First-principles data

Task: estimate the r2SCAN meta-GGA result for Ca3Cu2Al7 (space group R-3m).
Answer: shear modulus 53 GPa and Young's modulus 128 GPa

Q: What does r²SCAN+rVV10 give for Cs6MgO4 (space group P63mc)?
A: The shear modulus is 7 GPa and the Young's modulus is 19 GPa.

Task: estimate the r2SCAN meta-GGA result for BaInF5 (space group P21/c).
Answer: shear modulus 22 GPa and Young's modulus 56 GPa

Task: estimate the r²SCAN+rVV10 result for Ba3Sn4Bi (space group I4/mcm).
Answer: shear modulus 19 GPa and Young's modulus 47 GPa